Relaxed structures from a DFT study of BCl3 adsorbed on Co(0001), with a full layer of H in fcc hollows

They can include metastable forms and reference structures, such as a clean host or a free molecule. Learned potentials proposed many of the starting structures, and made any amorphous part.

A slab (BCl3Co64H16, net moment 115.7 μB), relaxed in r2SCAN+rVV10 with the first 32 atoms held:
84
Lattice="9.8533 0 0 -4.9267 8.5332 0 0 0 28" pbc="T T F"
Co 0 1.422 5
Co 2.463 1.422 5
Co 4.927 1.422 5
Co 7.39 1.422 5
Co -1.232 3.555 5
Co 1.232 3.555 5
Co 3.695 3.555 5
Co 6.158 3.555 5
Co -2.463 5.689 5
Co 0 5.689 5
Co 2.463 5.689 5
Co 4.927 5.689 5
Co -3.695 7.822 5
Co -1.232 7.822 5
Co 1.232 7.822 5
Co 3.695 7.822 5
Co 1.232 0.711 7.001
Co 3.695 0.711 7.001
Co 6.158 0.711 7.001
Co 8.622 0.711 7.001
Co 0 2.844 7.001
Co 2.463 2.844 7.001
Co 4.927 2.844 7.001
Co 7.39 2.844 7.001
Co -1.232 4.978 7.001
Co 1.232 4.978 7.001
Co 3.695 4.978 7.001
Co 6.158 4.978 7.001
Co -2.463 7.111 7.001
Co 0 7.111 7.001
Co 2.463 7.111 7.001
Co 4.927 7.111 7.001
Co -0.025 1.437 9.054
Co 2.438 1.436 9.053
Co 4.902 1.437 9.054
Co 7.365 1.437 9.056
Co -1.258 3.57 9.056
Co 1.206 3.57 9.054
Co 3.67 3.57 9.054
Co 6.134 3.57 9.055
Co -2.489 5.702 9.056
Co -0.026 5.702 9.056
Co 2.438 5.703 9.055
Co 4.902 5.702 9.056
Co -3.72 7.836 9.054
Co -1.257 7.836 9.054
Co 1.207 7.836 9.055
Co 3.67 7.836 9.055
Co 1.208 0.726 11.031
Co 3.669 0.725 11.031
Co 6.137 0.726 11.036
Co 8.595 0.727 11.035
Co -0.028 2.86 11.037
Co 2.439 2.857 11.031
Co 4.904 2.86 11.037
Co 7.365 2.856 11.039
Co -1.254 4.992 11.039
Co 1.205 4.994 11.036
Co 3.673 4.992 11.035
Co 6.133 4.993 11.04
Co -2.488 7.122 11.038
Co -0.025 7.122 11.035
Co 2.439 7.125 11.041
Co 4.902 7.121 11.035
H 4.909 0.01 11.948
H 9.829 0.009 11.947
H 2.442 4.282 11.948
H 2.443 0.008 11.954
H 7.37 0.012 11.966
H 1.206 2.147 11.953
H 3.678 2.148 11.953
H 6.134 2.144 11.966
H 8.603 2.145 11.967
H -0.018 4.276 11.967
H 4.905 4.277 11.967
H 7.369 4.278 11.961
H -1.253 6.414 11.966
H 1.211 6.413 11.966
H 3.673 6.411 11.965
H 6.138 6.415 11.968
Cl 0.998 0.445 14.892
Cl 4 0.704 14.896
B 2.424 1.441 14.891
Cl 2.275 3.175 14.895

A slab (BCl3Co64H16, net moment 115.7 μB), relaxed in r2SCAN+rVV10 with the first 32 atoms held:
84
Lattice="9.8533 0 0 -4.9267 8.5332 0 0 0 28" pbc="T T F"
Co 0 1.422 5
Co 2.463 1.422 5
Co 4.927 1.422 5
Co 7.39 1.422 5
Co -1.232 3.555 5
Co 1.232 3.555 5
Co 3.695 3.555 5
Co 6.158 3.555 5
Co -2.463 5.689 5
Co 0 5.689 5
Co 2.463 5.689 5
Co 4.927 5.689 5
Co -3.695 7.822 5
Co -1.232 7.822 5
Co 1.232 7.822 5
Co 3.695 7.822 5
Co 1.232 0.711 7.001
Co 3.695 0.711 7.001
Co 6.158 0.711 7.001
Co 8.622 0.711 7.001
Co 0 2.844 7.001
Co 2.463 2.844 7.001
Co 4.927 2.844 7.001
Co 7.39 2.844 7.001
Co -1.232 4.978 7.001
Co 1.232 4.978 7.001
Co 3.695 4.978 7.001
Co 6.158 4.978 7.001
Co -2.463 7.111 7.001
Co 0 7.111 7.001
Co 2.463 7.111 7.001
Co 4.927 7.111 7.001
Co -0.026 1.436 9.052
Co 2.438 1.435 9.053
Co 4.901 1.436 9.055
Co 7.363 1.435 9.053
Co -1.258 3.568 9.054
Co 1.206 3.569 9.054
Co 3.669 3.568 9.055
Co 6.131 3.568 9.055
Co -2.49 5.701 9.054
Co -0.026 5.702 9.055
Co 2.437 5.701 9.054
Co 4.901 5.701 9.053
Co -3.72 7.835 9.052
Co -1.257 7.836 9.054
Co 1.205 7.836 9.054
Co 3.668 7.835 9.053
Co 1.204 0.723 11.032
Co 3.671 0.725 11.035
Co 6.131 0.725 11.036
Co 8.597 0.722 11.031
Co -0.025 2.86 11.033
Co 2.439 2.857 11.036
Co 4.901 2.857 11.041
Co 7.362 2.859 11.036
Co -1.258 4.99 11.039
Co 1.206 4.99 11.039
Co 3.67 4.988 11.036
Co 6.133 4.987 11.036
Co -2.486 7.122 11.032
Co -0.025 7.124 11.039
Co 2.435 7.122 11.033
Co 4.901 7.125 11.03
H 6.14 6.409 11.948
H 2.443 0.009 11.951
H 4.904 0.011 11.965
H 7.365 0.008 11.951
H 9.831 0.009 11.958
H 1.209 2.146 11.953
H 3.67 2.143 11.966
H 6.138 2.142 11.966
H 8.599 2.147 11.951
H -0.022 4.277 11.965
H 2.441 4.277 11.964
H 4.904 4.281 11.968
H 7.368 4.277 11.966
H -1.254 6.41 11.965
H 1.21 6.41 11.966
H 3.669 6.409 11.952
Cl 8.308 0.808 14.898
Cl 1.468 0.907 14.883
Cl 4.972 6.782 14.888
B 4.917 8.521 14.884

A slab (BCl3Co64H16, net moment 115.7 μB), relaxed in r2SCAN+rVV10 with the first 32 atoms held:
84
Lattice="9.8533 0 0 -4.9267 8.5332 0 0 0 28" pbc="T T F"
Co 0 1.422 5
Co 2.463 1.422 5
Co 4.927 1.422 5
Co 7.39 1.422 5
Co -1.232 3.555 5
Co 1.232 3.555 5
Co 3.695 3.555 5
Co 6.158 3.555 5
Co -2.463 5.689 5
Co 0 5.689 5
Co 2.463 5.689 5
Co 4.927 5.689 5
Co -3.695 7.822 5
Co -1.232 7.822 5
Co 1.232 7.822 5
Co 3.695 7.822 5
Co 1.232 0.711 7.001
Co 3.695 0.711 7.001
Co 6.158 0.711 7.001
Co 8.622 0.711 7.001
Co 0 2.844 7.001
Co 2.463 2.844 7.001
Co 4.927 2.844 7.001
Co 7.39 2.844 7.001
Co -1.232 4.978 7.001
Co 1.232 4.978 7.001
Co 3.695 4.978 7.001
Co 6.158 4.978 7.001
Co -2.463 7.111 7.001
Co 0 7.111 7.001
Co 2.463 7.111 7.001
Co 4.927 7.111 7.001
Co -0.025 1.436 9.052
Co 2.44 1.436 9.052
Co 4.902 1.437 9.054
Co 7.365 1.437 9.055
Co -1.257 3.57 9.053
Co 1.207 3.571 9.052
Co 3.671 3.57 9.053
Co 6.135 3.571 9.054
Co -2.489 5.703 9.055
Co -0.025 5.703 9.054
Co 2.439 5.704 9.055
Co 4.902 5.702 9.054
Co -3.72 7.836 9.053
Co -1.256 7.835 9.055
Co 1.207 7.836 9.055
Co 3.671 7.836 9.054
Co 1.212 0.728 11.031
Co 3.672 0.72 11.031
Co 6.134 0.725 11.041
Co 8.593 0.727 11.032
Co -0.024 2.853 11.031
Co 2.435 2.862 11.032
Co 4.908 2.86 11.031
Co 7.366 2.858 11.039
Co -1.26 4.995 11.033
Co 1.213 4.994 11.033
Co 3.669 4.99 11.04
Co 6.135 4.993 11.039
Co -2.488 7.125 11.04
Co -0.024 7.124 11.039
Co 2.44 7.127 11.038
Co 4.903 7.12 11.033
H 9.83 0.01 11.938
H 3.677 2.146 11.936
H -0.022 4.283 11.939
H 2.442 0.013 11.962
H 4.906 0.012 11.965
H 7.37 0.012 11.967
H 1.212 2.144 11.961
H 6.137 2.144 11.966
H 8.601 2.145 11.962
H 2.443 4.277 11.969
H 4.904 4.278 11.963
H 7.371 4.277 11.965
H -1.252 6.411 11.966
H 1.211 6.412 11.963
H 3.674 6.412 11.964
H 6.138 6.415 11.968
Cl 0.709 0.429 14.906
B 1.255 2.082 14.905
Cl 2.959 2.436 14.916
Cl 0.096 3.381 14.912

A slab (BCl3Co64H16, net moment 115.7 μB), relaxed in r2SCAN+rVV10 with the first 32 atoms held:
84
Lattice="9.8533 0 0 -4.9267 8.5332 0 0 0 28" pbc="T T F"
Co 0 1.422 5
Co 2.463 1.422 5
Co 4.927 1.422 5
Co 7.39 1.422 5
Co -1.232 3.555 5
Co 1.232 3.555 5
Co 3.695 3.555 5
Co 6.158 3.555 5
Co -2.463 5.689 5
Co 0 5.689 5
Co 2.463 5.689 5
Co 4.927 5.689 5
Co -3.695 7.822 5
Co -1.232 7.822 5
Co 1.232 7.822 5
Co 3.695 7.822 5
Co 1.232 0.711 7.001
Co 3.695 0.711 7.001
Co 6.158 0.711 7.001
Co 8.622 0.711 7.001
Co 0 2.844 7.001
Co 2.463 2.844 7.001
Co 4.927 2.844 7.001
Co 7.39 2.844 7.001
Co -1.232 4.978 7.001
Co 1.232 4.978 7.001
Co 3.695 4.978 7.001
Co 6.158 4.978 7.001
Co -2.463 7.111 7.001
Co 0 7.111 7.001
Co 2.463 7.111 7.001
Co 4.927 7.111 7.001
Co -0.024 1.436 9.052
Co 2.441 1.436 9.051
Co 4.904 1.436 9.054
Co 7.366 1.436 9.054
Co -1.256 3.569 9.054
Co 1.208 3.57 9.054
Co 3.672 3.569 9.053
Co 6.135 3.569 9.054
Co -2.486 5.701 9.054
Co -0.023 5.702 9.056
Co 2.44 5.702 9.056
Co 4.903 5.701 9.054
Co -3.718 7.835 9.051
Co -1.254 7.835 9.054
Co 1.209 7.835 9.056
Co 3.671 7.835 9.054
Co 1.208 0.725 11.033
Co 3.674 0.721 11.03
Co 6.135 0.725 11.042
Co 8.599 0.722 11.031
Co -0.02 2.859 11.031
Co 2.438 2.86 11.032
Co 4.908 2.86 11.034
Co 7.364 2.859 11.037
Co -1.255 4.991 11.042
Co 1.21 4.99 11.038
Co 3.672 4.991 11.042
Co 6.136 4.986 11.035
Co -2.482 7.124 11.03
Co -0.024 7.125 11.04
Co 2.442 7.124 11.039
Co 4.9 7.125 11.032
H 3.678 2.148 11.943
H 8.6 2.146 11.948
H 6.137 6.408 11.943
H 2.436 0.016 11.952
H 4.908 0.011 11.967
H 7.37 0.012 11.964
H 9.842 0.014 11.957
H 1.214 2.137 11.957
H 6.138 2.144 11.968
H -0.02 4.278 11.964
H 2.444 4.277 11.967
H 4.906 4.278 11.966
H 7.371 4.279 11.968
H -1.251 6.411 11.967
H 1.212 6.411 11.962
H 3.676 6.411 11.967
B 1.381 0.623 14.902
Cl -0.129 1.488 14.916
Cl 2.884 1.5 14.905
Cl -3.54 7.416 14.904

A slab (BCl3Co64H16, net moment 98.7 μB), relaxed in rev-vdW-DF2 with the first 32 atoms held:
84
Lattice="9.8918 0 0 -4.9459 8.5665 0 0 0 28.1092" pbc="T T F"
Co 0 1.428 5.019
Co 2.473 1.428 5.019
Co 4.946 1.428 5.019
Co 7.419 1.428 5.019
Co -1.237 3.569 5.019
Co 1.237 3.569 5.019
Co 3.709 3.569 5.019
Co 6.182 3.569 5.019
Co -2.473 5.711 5.019
Co 0 5.711 5.019
Co 2.473 5.711 5.019
Co 4.946 5.711 5.019
Co -3.709 7.853 5.019
Co -1.237 7.853 5.019
Co 1.237 7.853 5.019
Co 3.709 7.853 5.019
Co 1.237 0.714 7.028
Co 3.709 0.714 7.028
Co 6.182 0.714 7.028
Co 8.656 0.714 7.028
Co 0 2.855 7.028
Co 2.473 2.855 7.028
Co 4.946 2.855 7.028
Co 7.419 2.855 7.028
Co -1.237 4.997 7.028
Co 1.237 4.997 7.028
Co 3.709 4.997 7.028
Co 6.182 4.997 7.028
Co -2.473 7.139 7.028
Co 0 7.139 7.028
Co 2.473 7.139 7.028
Co 4.946 7.139 7.028
Co -0.002 1.429 9.046
Co 2.472 1.428 9.046
Co 4.945 1.428 9.047
Co 7.418 1.429 9.047
Co -1.238 3.57 9.048
Co 1.235 3.571 9.047
Co 3.709 3.571 9.046
Co 6.182 3.57 9.048
Co -2.474 5.711 9.048
Co -0.002 5.711 9.047
Co 2.472 5.712 9.048
Co 4.945 5.712 9.047
Co -3.711 7.853 9.047
Co -1.238 7.853 9.047
Co 1.236 7.853 9.048
Co 3.708 7.853 9.048
Co 1.235 0.715 11.025
Co 3.707 0.715 11.025
Co 6.181 0.716 11.029
Co 8.652 0.715 11.028
Co -0.003 2.858 11.027
Co 2.471 2.856 11.025
Co 4.945 2.857 11.028
Co 7.417 2.856 11.031
Co -1.238 4.998 11.031
Co 1.234 4.999 11.029
Co 3.708 4.999 11.028
Co 6.18 4.998 11.031
Co -2.475 7.138 11.027
Co -0.002 7.139 11.028
Co 2.471 7.14 11.032
Co 4.944 7.139 11.029
H 2.466 0.001 11.945
H 4.942 0.002 11.946
H 9.885 0.002 11.946
H 1.23 2.146 11.944
H 3.707 2.144 11.945
H 2.468 4.287 11.946
H 7.414 0.004 11.954
H 6.175 2.144 11.954
H 8.652 2.143 11.953
H -0.004 4.285 11.954
H 4.939 4.285 11.953
H 7.414 4.286 11.953
H -1.242 6.43 11.953
H 1.23 6.428 11.954
H 3.705 6.427 11.954
H 6.178 6.43 11.954
Cl 3.789 0.291 14.928
Cl 0.82 0.887 14.934
B 2.477 1.446 14.931
Cl 2.821 3.16 14.934

A slab (BCl3Co64H16, net moment 100.6 μB), relaxed in vdW-DF2 with the first 32 atoms held:
84
Lattice="10.2031 0 0 -5.1016 8.8362 0 0 0 28.994" pbc="T T F"
Co 0 1.472 5.178
Co 2.55 1.472 5.178
Co 5.102 1.472 5.178
Co 7.652 1.472 5.178
Co -1.276 3.681 5.178
Co 1.276 3.681 5.178
Co 3.826 3.681 5.178
Co 6.377 3.681 5.178
Co -2.55 5.891 5.178
Co 0 5.891 5.178
Co 2.55 5.891 5.178
Co 5.102 5.891 5.178
Co -3.826 8.1 5.178
Co -1.276 8.1 5.178
Co 1.276 8.1 5.178
Co 3.826 8.1 5.178
Co 1.276 0.736 7.25
Co 3.826 0.736 7.25
Co 6.377 0.736 7.25
Co 8.928 0.736 7.25
Co 0 2.945 7.25
Co 2.55 2.945 7.25
Co 5.102 2.945 7.25
Co 7.652 2.945 7.25
Co -1.276 5.155 7.25
Co 1.276 5.155 7.25
Co 3.826 5.155 7.25
Co 6.377 5.155 7.25
Co -2.55 7.363 7.25
Co 0 7.363 7.25
Co 2.55 7.363 7.25
Co 5.102 7.363 7.25
Co -0.004 1.475 9.331
Co 2.548 1.474 9.33
Co 5.1 1.474 9.332
Co 7.649 1.475 9.333
Co -1.279 3.684 9.333
Co 1.272 3.684 9.331
Co 3.824 3.684 9.331
Co 6.375 3.684 9.333
Co -2.554 5.892 9.334
Co -0.003 5.892 9.333
Co 2.548 5.893 9.334
Co 5.099 5.892 9.333
Co -3.829 8.1 9.332
Co -1.278 8.1 9.332
Co 1.273 8.101 9.334
Co 3.823 8.101 9.333
Co 1.271 0.739 11.372
Co 3.822 0.739 11.373
Co 6.373 0.739 11.38
Co 8.922 0.739 11.379
Co -0.006 2.949 11.378
Co 2.546 2.948 11.372
Co 5.099 2.949 11.378
Co 7.648 2.947 11.382
Co -1.279 5.157 11.382
Co 1.27 5.158 11.379
Co 3.823 5.158 11.379
Co 6.372 5.157 11.382
Co -2.556 7.364 11.378
Co -0.004 7.365 11.379
Co 2.546 7.366 11.382
Co 5.097 7.365 11.379
H 2.541 0.004 12.262
H 5.094 0.004 12.266
H 7.644 0.005 12.274
H 10.194 0.005 12.265
H 1.267 2.214 12.262
H 3.818 2.214 12.263
H 6.367 2.213 12.274
H 8.921 2.213 12.273
H -0.007 4.421 12.274
H 2.542 4.423 12.265
H 5.091 4.422 12.273
H 7.644 4.423 12.272
H -1.284 6.634 12.273
H 1.267 6.632 12.274
H 3.818 6.631 12.274
H 6.369 6.634 12.274
Cl 3.892 0.459 15.377
Cl 0.864 0.814 15.383
B 2.481 1.51 15.383
Cl 2.685 3.258 15.381
